DFT results

With RPBE, we obtain for the fcc Ir Σ9 (114)[1-10] symmetrical tilt grain boundary containing Cl (0.8 solute atoms per nm²) (remark: the same calculation in r2SCAN missed its lab check; a lower structure may exist) a strongest-binding-site segregation energy, relative to the most stable site in bulk Ir (negative if bound) of -2.00 eV.